| Compound | Space group | Case | Method | Remark | ⟨d(N–N)⟩ over 3 N neighbors of the defect N [Å] |
|---|---|---|---|---|---|
| wurtzite GaN | P6<sub>3</sub>mc | N<sub>Ga</sub>, charge 0, C3v symmetry | RPBE at r2SCAN's lattice | the structure may be metastable in r2SCAN; further local modes may be missing; may depend on the cell's size and k-points | 1.542 |
| wurtzite AlN | P63mc | N on Al's site, charge 0, Cs symmetry | RPBE at r2SCAN's lattice | - | 1.559 |